MgCdZnO3 (P3m1), (11-20) surface, 7.8 Å film
functional: GGA-PBE
ionization potential: 5.77 eV

chalcopyrite AgAlSe2 (I-42d), (110) surface, 10.4 Å film
functional: HSE06@PBE
ionization potential: 6.50 eV

AlNiRuTi(110) (P4mm, no. 99), 6.4 Å film
functional: GGA-PBEsol
density of states within about 0.2 eV of the Fermi level: 0.484 states/eV per atom

CdBrI (P3m1, no. 156), 2D sheet, 4 layers
functional: HSE06@PBE
calculated smallest direct gap: 2.481 eV